The Y_Ga defect in GaP (with 1 × 10²⁰ cm⁻³ of charge-neutral defects) was studied in r2SCAN + T-matrix and Boltzmann transport (remark: this method missed its lab check), where its lattice thermal conductivity at 300 K (free paths limited by boundaries to 20 nm) equals 6.02 W/(m K), its lattice thermal conductivity at 300 K (free paths limited by boundaries to 100 nm) equals 12.0 W/(m K) and its lattice thermal conductivity at 300 K (free paths limited by boundaries to 1000 nm) equals 19.8 W/(m K).
Within PBEsol (partly with r2SCAN force constants) + T-matrix and Boltzmann transport, the C_Ga defect in alpha-Ga2O3 (orientationally averaged, 1×10²⁰ cm⁻³ defects in the +1 charge state, C displaced from the lattice site on relaxation, without phonon–carrier scattering) (remark: the same calculation in r2SCAN missed its lab check on dopants that give free carriers; the defect's scattering is probably a little low) is found to have a lattice thermal conductivity at 300 K (free paths limited by boundaries to 20 nm) of 4.88 W/(m K), a lattice thermal conductivity at 300 K (free paths limited by boundaries to 100 nm) of 7.10 W/(m K) and a lattice thermal conductivity at 300 K (free paths limited by boundaries to 1000 nm) of 10.2 W/(m K).
The Mg_Si defect in β-Si3N4 (charge state -2, free-carrier scattering neglected, directionally averaged) was studied in r2SCAN + T-matrix and Boltzmann transport (remark: this method missed its lab check on dopants that give free carriers; the defect's scattering is probably a little low; this method makes the pure crystal's conductivity far too high), where its lattice thermal conductivity at 300 K (1e17 defects/cm³) equals 205 W/(m K), its lattice thermal conductivity at 300 K (1e18 defects/cm³) equals 202 W/(m K), its lattice thermal conductivity at 300 K (1e19 defects/cm³) equals 179 W/(m K), its lattice thermal conductivity at 300 K (1e20 defects/cm³) equals 107 W/(m K) and its lattice thermal conductivity at 300 K (1e21 defects/cm³) equals 44.4 W/(m K).
Within HSE06 (partly with r2SCAN force constants) + T-matrix and Boltzmann transport, the F_N defect in zincblende BN (defect charge +2, carrier-phonon scattering not included) (remark: the same calculation in r2SCAN missed its lab check on dopants that give free carriers; the defect's scattering is probably a little low) is found to have a lattice thermal conductivity at 300 K (1e17 defects/cm³) of 903 W/(m K), a lattice thermal conductivity at 300 K (1e18 defects/cm³) of 886 W/(m K), a lattice thermal conductivity at 300 K (1e19 defects/cm³) of 788 W/(m K), a lattice thermal conductivity at 300 K (1e20 defects/cm³) of 459 W/(m K) and a lattice thermal conductivity at 300 K (1e21 defects/cm³) of 153 W/(m K).
Ge on C's site in 4H-SiC [P63mc] (4H polytype, hexagonal (h) C site, charge +1, 1 unpaired electron, no free-carrier scattering, averaged over directions) was studied in HSE06 (partly with r2SCAN force constants) + T-matrix and Boltzmann transport (remark: the same calculation in r2SCAN missed its lab check on dopants that give free carriers; the defect's scattering is probably a little low; leaves out scattering by the defect's spin or reorientation; rough, as it's largely extrapolated to long waves; rough, as its electronic state depends on the k-points; the force constants are rough), where its lattice thermal conductivity at 300 K (1e21 defects/cm³) equals 50.2 W/(m K).
The Mg_i defect in GaN (q = +2, defect density 1×10²⁰ cm⁻³, without phonon-carrier scattering) was studied in PBEsol (partly with r2SCAN force constants) + T-matrix and Boltzmann transport (remark: the same calculation in r2SCAN missed its lab check on dopants that give free carriers; the defect's scattering is probably a little low), where its lattice thermal conductivity at 300 K (perpendicular to c) equals 117 W/(m K) and its lattice thermal conductivity at 300 K (along c) equals 111 W/(m K).
Within PBEsol (partly with r2SCAN force constants) + T-matrix and Boltzmann transport, the Cl_N defect in AlN (isotropic average, 1×10²⁰ cm⁻³ neutral defects, Cl displaced from the lattice site after relaxation) (remark: the same calculation in r2SCAN missed its lab check; the change in the bonds probably reaches beyond the atoms calculated) is found to have a lattice thermal conductivity at 300 K (with only the defect's mass change) of 246 W/(m K) and a lattice thermal conductivity at 300 K (with only the defect's force-constant change) of 88.4 W/(m K).
Sn on In's site in wurtzite InN [P63mc] (charge +1, no free-carrier scattering, 1e20 defects/cm³, averaged over directions) was studied in HSE06 (partly with r2SCAN force constants) + T-matrix and Boltzmann transport (remark: the same calculation in r2SCAN missed its lab check on dopants that give free carriers; the defect's scattering is probably a little low), where its lattice thermal conductivity at 300 K (free paths limited by boundaries to 20 nm) equals 12.3 W/(m K), its lattice thermal conductivity at 300 K (free paths limited by boundaries to 100 nm) equals 32.9 W/(m K) and its lattice thermal conductivity at 300 K (free paths limited by boundaries to 1000 nm) equals 71.1 W/(m K).
Within r2SCAN + T-matrix and Boltzmann transport, the Fe_In defect in InP (defect conc. 1E20/cm³, zero charge, 5 unpaired e⁻) (remark: this method missed its lab check; leaves out scattering by the defect's spin or reorientation) is found to have a lattice thermal conductivity at 300 K (with only the defect's mass change) of 41.6 W/(m K) and a lattice thermal conductivity at 300 K (with only the defect's force-constant change) of 47.5 W/(m K).
The Te_Sb defect in GaSb (q = +1, defect density 1×10²⁰ cm⁻³, without phonon-carrier scattering) was studied in HSE06 (partly with r2SCAN force constants) + T-matrix and Boltzmann transport (remark: the same calculation in r2SCAN missed its lab check on dopants that give free carriers), where its lattice thermal conductivity at 300 K (with only the defect's mass change) equals 40.7 W/(m K).
The Be_Hf defect in baddeleyite-type HfO2 (orientationally averaged, 1×10²⁰ cm⁻³ defects in the -2 charge state, Be displaced on relaxation into an interstitial–vacancy-like pair, without phonon–carrier scattering) was studied in r2SCAN + T-matrix and Boltzmann transport (remark: this method missed its lab check on dopants that give free carriers; the defect's scattering is probably a little low; the host's anharmonic force constants fit less well than usual), where its lattice thermal conductivity at 300 K (free paths limited by boundaries to 20 nm) equals 4.50 W/(m K), its lattice thermal conductivity at 300 K (free paths limited by boundaries to 100 nm) equals 6.48 W/(m K) and its lattice thermal conductivity at 300 K (free paths limited by boundaries to 1000 nm) equals 8.74 W/(m K).
The Ti_Zn defect in ZnO (direction-averaged, q = +2, n_def = 1e20 cm⁻³, carrier-phonon scattering not included) was studied in r2SCAN + T-matrix and Boltzmann transport (remark: this method missed its lab check on dopants that give free carriers; the defect's scattering is probably a little low), where its lattice thermal conductivity at 300 K (with only the defect's force-constant change) equals 37.0 W/(m K).
Within PBEsol (partly with r2SCAN force constants) + T-matrix and Boltzmann transport, the C_Al defect in zincblende AlP [F-43m, cubic] (defect charge +1, carrier-phonon scattering not included) (remark: the same calculation in r2SCAN missed its lab check on dopants that give free carriers; the defect's scattering is probably a little low) is found to have a lattice thermal conductivity at 300 K (1e17 defects/cm³) of 82.6 W/(m K), a lattice thermal conductivity at 300 K (1e18 defects/cm³) of 82.0 W/(m K), a lattice thermal conductivity at 300 K (1e19 defects/cm³) of 76.9 W/(m K), a lattice thermal conductivity at 300 K (1e20 defects/cm³) of 54.1 W/(m K) and a lattice thermal conductivity at 300 K (1e21 defects/cm³) of 25.9 W/(m K).
Within HSE06 (partly with r2SCAN force constants) + T-matrix and Boltzmann transport, the N_C defect in diamond (C) (q = -1, defect density 1×10²⁰ cm⁻³, without phonon-carrier scattering) (remark: the same calculation in r2SCAN missed its lab check on dopants that give free carriers; from a small supercell, whose images affect the defect strongly) is found to have a lattice thermal conductivity at 300 K (with only the defect's mass change) of 2500 W/(m K) and a lattice thermal conductivity at 300 K (with only the defect's force-constant change) of 1060 W/(m K).
Sb on Ga's site in zinc-blende GaAs [F-43m] (charge +2, no free-carrier scattering) was studied in PBEsol (partly with r2SCAN force constants) + T-matrix and Boltzmann transport (remark: the same calculation in r2SCAN missed its lab check on dopants that give free carriers; the defect's scattering is probably a little low; the change in the bonds probably reaches beyond the atoms calculated; from a small supercell, whose images affect the defect strongly), where its lattice thermal conductivity at 300 K (1e17 defects/cm³) equals 35.9 W/(m K), its lattice thermal conductivity at 300 K (1e18 defects/cm³) equals 35.8 W/(m K), its lattice thermal conductivity at 300 K (1e19 defects/cm³) equals 34.8 W/(m K), its lattice thermal conductivity at 300 K (1e20 defects/cm³) equals 28.2 W/(m K) and its lattice thermal conductivity at 300 K (1e21 defects/cm³) equals 14.7 W/(m K).
The Ta_Si defect in Si (charge state -1, 2 unpaired electrons, free-carrier scattering neglected) was studied in r2SCAN + T-matrix and Boltzmann transport (remark: this method missed its lab check on dopants that give free carriers; leaves out scattering by the defect's spin or reorientation), where its lattice thermal conductivity at 300 K (1e17 defects/cm³) equals 163 W/(m K), its lattice thermal conductivity at 300 K (1e18 defects/cm³) equals 152 W/(m K), its lattice thermal conductivity at 300 K (1e19 defects/cm³) equals 116 W/(m K) and its lattice thermal conductivity at 300 K (1e20 defects/cm³) equals 53.3 W/(m K).